Computed values

When SnGe2SiO8 (space group Imm2) is calculated with SCAN, the hole mass (harmonic mean over directions) is 1.345 m_e.
We ran LDA on orthorhombic Fe$_{2}$PdPt (space group Pmmm) and found that its formation energy is -0.1 eV/atom.
We ran GGA-PBEsol on hexagonal Ge$_{2}$La$_{2}$PtZn (space group P$\bar{6}$m2) (in the La$_{2}$PtCdGe$_{2}$ lattice) and found that its density of states within about 0.2 eV of the Fermi level is 0.532 states/eV per atom.
When rock-salt InTe (under 4 GPa) is calculated with PBEsol+D3, the density of states within about 0.2 eV of the Fermi level is 0.393 states/eV per atom.